Computed values

- CdPbS3Sn (P3m1, #156): DFT-PBEsol (remark: doubtful) mean electron effective mass 0.25 m_e
- ordered KAlSe1.5S0.5 (Pm, #6), in the Rb2Al2Se3S lattice: TPSSh onset of strong absorption (10 per μm) 4.794 eV, reflectance at 589 nm 11.03 %, refractive index at 589 nm 1.995, extinction coefficient at 589 nm 0.000, refractive index at 193 nm 2.603, extinction coefficient at 193 nm 1.236
- InNi4Pd (P-6m2, #187): DFT (LDA) (remark: doubtful: it includes the strain energy of another functional's geometry) formation energy 0.11 eV/atom
- Ru3Ga (Pm-3m), on the lattice of Fe3Ga: revTPSS density of states within about 0.2 eV of the Fermi level 1.119 states/eV per atom, mean Fermi velocity 3.407 10⁵ m/s
- Cs4RbAuO2Se (P4/mmm): rSCAN (remark: doubtful: it includes the strain energy of another functional's geometry) formation energy -1.14 eV/atom
- IrV9 (C2/m, #12): SG4 formation energy -0.23 eV/atom
- Ir2Nb3Zr3 (Pmm2, #25): DFT-HSE06 elastic Debye temperature 296.0 K
- Mn2IrO4 (P2/m): DFT-HSE06 net magnetic moment 1.29 μB/atom
- BaCu2InSSe3 (Cm, #8), uniaxial strain ∥ [010]: -1.5%: DFT-PBEsol density of states within about 0.2 eV of the Fermi level 0.367 states/eV per atom, energy relative to the unstrained cell 1.219 meV/atom, uniaxial stress, positive in tension -1.021 GPa
- CrF6Hg (R-3, #148): DFT-HSE06 largest spin moment on one atom 1.942 μB
- LaMn2Sn2 (I4/mmm, #139): PET-OMat-S (machine-learned potential) volume 23.5 Å³/atom
- AlYZn2 (Fm-3m): DFT-PBEsol (remark: doubtful: differences from other cells or methods may come from unequal k-meshes, smearings or other settings) shear modulus (Hill average) 24.82 GPa, Young's modulus (Hill average) 67.48 GPa, elastic constant C11 112.0 GPa, elastic constant C12 64.05 GPa, elastic constant C44 25.38 GPa
- Zn2HfZrN4 (P2/m): DFT-PBEsol formation energy -0.94 eV/atom
- ordered K0.25Li0.75TaO3 (Im-3, #204): DFT-PBEsol volume 11.0 Å³/atom
- AlNaO4Si (I-4, #82), in the AgAlSiO4 lattice: DFT-PBEsol elastic constant C33 93.89 GPa, elastic constant C44 38.01 GPa, Poisson's ratio (Hill average) 0.262, longitudinal speed of sound in a polycrystal 6.460 km/s, transverse speed of sound in a polycrystal 3.671 km/s, elastic Debye temperature 511.1 K; vs measured: unstrained AlNaO4Si (nepheline, P63): Poisson's ratio = 0.24 (natural mineral, Southeast Tuva)
- Zn2Si2SbPAs2 (C2): EV93 hole mass (harmonic mean over directions) 0.198 m_e
- Si2C3 (C2/m), -1% uniaxial strain along [100]: Tersoff (force field) (remark: doubtful: it relaxed to a cell whose proportions differ from the given one's by over 8%) volume 9.6 Å³/atom
- AgAuCaSeSiTe3 (P1, #1): WC mean electron effective mass 0.49 m_e
- Fe2OSc4 (I4/mmm, #139): OFR2 net magnetic moment 0.33 μB/atom
- Ni2PdSn2 (P3m1, #156), ε_biax = +1% in the (0001) plane: DFT-r2SCAN density of states within about 0.2 eV of the Fermi level 0.436 states/eV per atom, energy relative to the unstrained cell 2.862 meV/atom, mean in-plane stress, positive in tension 2.911 GPa
- Au5FePtRu (Pmm2, #25): DFT-PBEsol longitudinal speed of sound in a polycrystal 3.770 km/s, transverse speed of sound in a polycrystal 1.542 km/s, elastic Debye temperature 207.3 K
- Mn4NiPt5 (P4/mmm, #123), P = 1.5 GPa: DFT-r2SCAN density of states within about 0.2 eV of the Fermi level 0.524 states/eV per atom, spin polarisation near the Fermi level -52.56 %, largest spin moment on one atom 4.066 μB
- ScCu2Zn (Fm-3m): mBEEF calculated band gap 0.00 eV
- Pt4CoRuCu8 (P2/m): PBEsol+DMFT largest lasting moment of a d shell in the paramagnet 1.191 μB, largest instantaneous moment of a d shell 1.736 μB, mass enhancement of the quasiparticles 2.069
- Hf3N4Y (P63/mmc, #194): DFT-HSE06 volume 12.2 Å³/atom
- C6H6INO (P21, #4), P = 1 GPa: rVV10 volume 10.6 Å³/atom
- NaNiTl2F6 (I4/mmm): DFT-PBEsol volume 14.5 Å³/atom
- LiNi2Pd2Pt4 (Imm2, #44): DFT-HSE06 volume 14.2 Å³/atom
- HNaS (Pmc21, #26): DD-r²SCANH calculated band gap 6.03 eV
- GeLi2Se3 (Cc, #9): PET-OMAD-S (machine-learned potential) lowest optical phonon at the zone centre (negative if imaginary) 41.12 cm⁻¹
- InNi2PtSc4 (R-3m, #166): r²SCAN+rVV10 calculated band gap 0.00 eV
- Au4InY (Cmmm, #65): DFT (LDA) density of states within about 0.2 eV of the Fermi level 0.465 states/eV per atom